We ran DFT-HSE06 on a pair made of an oxygen-site vacancy and fluorine replacing oxygen (V(O)–F(O)) in HfO4Si in I4_1/amd (most stable geometry for each charge state) (remark: not checked against measurements) and found that its relaxation volume in charge state +1 with the Fermi level at the valence band maximum is -2.7 Å^3, its relaxation volume (charge state +1, electron reservoir at the CBM) is 1.2 Å^3, its biaxial strain coefficient of the formation energy ((001) plane, tensile strain positive) in charge state +1, Fermi energy at the valence-band maximum is 42 meV/%, its rate of change of the formation energy with uniaxial-stress tensile strain along [100], q = +1, Fermi energy at the valence band edge, lowest value over orientations is -14 meV/% and its formation energy change per unit tensile strain under [100] uniaxial stress, highest value over orientations, q = +1, EF at the valence band maximum is 55 meV/%. When Ru on Si's site in 3C-SiC in F-43m (in its lowest form at each charge) is calculated with DFT-r2SCAN (remark: not checked against measurements), the Ω_rel at q = 0 is 5.4 Å^3, the dE_f/dε for biaxial strain in the (001) plane, tension positive, q = 0 is -103 meV/% and the strain derivative of the defect formation energy under uniaxial tension along [110], charge state 0 is -55 meV/%. We ran DFT-HSE06 on a pair made of interstitial hydrogen and substitutional gallium (H(i)–Ga(Si)) in Si (most stable geometry for each charge state) and found that its Ω_rel at q = 0 is 11.7 Å^3, its minimum dE_f/dε over defect orientations for biaxial tensile strain in the (001) plane, charge state 0 is -93 meV/%, its maximum dE_f/dε over defect orientations for biaxial tensile strain in the (001) plane, charge state 0 is -84 meV/%, its strain derivative of the defect formation energy for uniaxial stress along [110] (tensile strain positive), charge state 0, minimum over defect orientations is -55 meV/% and its maximum ∂E_form/∂ε over orientations, uniaxial tension along [110] with lateral relaxation, charge state 0 is -32 meV/%. When a pair made of fluorine replacing oxygen and chlorine replacing oxygen (F(O)–Cl(O)) in monoclinic O2Zr in P2_1/c (most stable geometry for each charge state) is calculated with DFT-r2SCAN (remark: not checked against measurements), the Ω_rel at q = 0 is 5.7 Å^3, the dE_f/dε for biaxial strain in the (001) plane, tension positive, q = 0 is -231 meV/% and the strain derivative of the defect formation energy under uniaxial tension along [100], charge state 0 is -22 meV/%. When a pair made of an oxygen-site vacancy and silicon replacing yttrium (V(O)–Si(Y)) in cubic O3Y2 in Ia-3 (most stable geometry for each charge state) is calculated with DD-r²SCAN (remark: not checked against measurements), the relaxation volume in charge state +2 with the Fermi level at the valence band maximum is -13.1 Å^3 and the relaxation volume (charge state +2, electron reservoir at the CBM) is -3.7 Å^3. We ran DFT-HSE06 on a pair made of interstitial hydrogen and carbon replacing nitrogen (H(i)–C(N)) in β-N4Si3 (most stable geometry for each charge state) (remark: the pair may not be bound; not checked against measurements) and found that its relaxation volume in charge state +2 with the Fermi level at the valence band maximum is 4.1 Å^3, its relaxation volume (charge state +2, electron reservoir at the CBM) is 8.6 Å^3, its biaxial strain coefficient of the formation energy ((001) plane, tensile strain positive) in charge state +2, Fermi energy at the valence-band maximum is -322 meV/% and its rate of change of formation energy with axial tensile strain, stress applied along [100] only, charge +2, electron chemical potential at the valence band maximum is -93 meV/%. We ran DFT-HSE06 on mercury replacing silicon (Hg(Si)) in quartz (O2Si) in P3_221 (most stable geometry for each charge state) (remark: not checked against measurements) and found that its relaxation volume in charge state -2 with the Fermi level at the valence band maximum is 26.0 Å^3, its relaxation volume (charge state -2, electron reservoir at the CBM) is -7.6 Å^3, its biaxial strain coefficient of the formation energy ((001) plane, tensile strain positive) in charge state -2, Fermi energy at the valence-band maximum is -111 meV/%, its rate of change of the formation energy with uniaxial-stress tensile strain along [100], q = -2, Fermi energy at the valence band edge, lowest value over orientations is -78 meV/% and its formation energy change per unit tensile strain under [100] uniaxial stress, highest value over orientations, q = -2, EF at the valence band maximum is -10 meV/%. We ran DFT-HSE06 on a pair made of substitutional arsenic and substitutional aluminum (As(C)–Al(C)) in C in Fd-3m (most stable geometry for each charge state) and found that its relaxation volume in charge state +2 with the Fermi level at the valence band maximum is 17.2 Å^3, its relaxation volume (charge state +2, electron reservoir at the CBM) is 18.9 Å^3, its biaxial strain coefficient of the formation energy ((001) plane, tensile strain positive) in charge state +2, Fermi energy at the valence-band maximum is -888 meV/%, its rate of change of the formation energy with uniaxial-stress tensile strain along [110], q = +2, Fermi energy at the valence band edge, lowest value over orientations is -592 meV/% and its formation energy change per unit tensile strain under [110] uniaxial stress, highest value over orientations, q = +2, EF at the valence band maximum is -287 meV/%. We ran DFT-HSE06 on a pair made of an aluminum-site vacancy and boron replacing aluminum (V(Al)–B(Al)) in AlN (most stable geometry for each charge state) (remark: not checked against measurements) and found that its relaxation volume in charge state -1 with the Fermi level at the valence band maximum is -6.3 Å^3, its relaxation volume (charge state -1, electron reservoir at the CBM) is -13.3 Å^3, its biaxial strain coefficient of the formation energy ((001) plane, tensile strain positive) in charge state -1, Fermi energy at the valence-band maximum is -38 meV/%, its rate of change of the formation energy with uniaxial-stress tensile strain along [100], q = -1, Fermi energy at the valence band edge, lowest value over orientations is -40 meV/% and its formation energy change per unit tensile strain under [100] uniaxial stress, highest value over orientations, q = -1, EF at the valence band maximum is 10 meV/%. We ran DD-r²SCAN on a pair made of carbon replacing aluminum and carbon replacing aluminum (C(Al)–C(Al)) in alpha-Al2O3 in R-3c (most stable geometry for each charge state) (remark: not checked against measurements) and found that its relaxation volume in charge state +2 with the Fermi level at the valence band maximum is 2.2 Å^3, its relaxation volume (charge state +2, electron reservoir at the CBM) is 18.3 Å^3, its biaxial strain coefficient of the formation energy ((001) plane, tensile strain positive) in charge state +2, Fermi energy at the valence-band maximum is 340 meV/%, its rate of change of the formation energy with uniaxial-stress tensile strain along [100], q = +2, Fermi energy at the valence band edge, lowest value over orientations is 71 meV/% and its formation energy change per unit tensile strain under [100] uniaxial stress, highest value over orientations, q = +2, EF at the valence band maximum is 157 meV/%. We ran DFT-PBEsol on a platinum self-interstitial (Pt(i)) in PtSi in Pnma (remark: the crystal distorts easily, so it may depend on the cell; may depend on the cell's size) and found that its Ω_rel (supercell size: 192 sites) is 21.8 Å^3, its distance from the point-defect atom to the closest silicon atom is 2.30 Å and its net atomic charge of the Pt defect atom from Bader analysis is -1.54 e. We ran DD-r²SCAN on ruthenium replacing tin (Ru(Sn)) in rutile O2Sn in P4_2/mnm (most stable geometry for each charge state) (remark: not checked against measurements) and found that its relaxation volume in charge state +1 with the Fermi level at the valence band maximum is -5.1 Å^3 and its relaxation volume (charge state +1, electron reservoir at the CBM) is 3.5 Å^3. When interstitial phosphorus (P(i)) in fluorite CaF2 (in the energetically most favorable arrangement on its migration route) is calculated with DFT-PBEsol (remark: a rival form or path lies close; not checked against measurements), the relaxation volume in charge state -1 with the Fermi level at the valence band maximum is 35.0 Å^3 and the relaxation volume (charge state -1, electron reservoir at the CBM) is 24.1 Å^3. We ran DFT-r2SCAN on interstitial zinc (Zn(i)) in ordered Hf0.5Zr0.5O2 in Pc (ordered phase of the alloy, lowest-energy point on the hopping path) (remark: a rival form or path lies close; not checked against measurements) and found that its Ω_rel at q = 0 is 11.9 Å^3. We ran DFT-r2SCAN on interstitial copper (Cu(i)) in GaN (most stable geometry for each charge state) (remark: not checked against measurements) and found that its relaxation volume in charge state +1 with the Fermi level at the valence band maximum is 11.3 Å^3, its relaxation volume (charge state +1, electron reservoir at the CBM) is 17.0 Å^3, its biaxial strain coefficient of the formation energy ((001) plane, tensile strain positive) in charge state +1, Fermi energy at the valence-band maximum is -249 meV/% and its rate of change of formation energy with axial tensile strain, stress applied along [100] only, charge +1, electron chemical potential at the valence band maximum is -84 meV/%. When interstitial F in cubic BAs in F-43m (in the lowest form on its migration path) is calculated with DFT-r2SCAN (remark: a rival form or path lies close; not checked against measurements), the relaxation volume in charge state -1 with the Fermi level at the valence band maximum is 10.6 Å^3 and the relaxation volume (charge state -1, electron reservoir at the CBM) is 11.7 Å^3.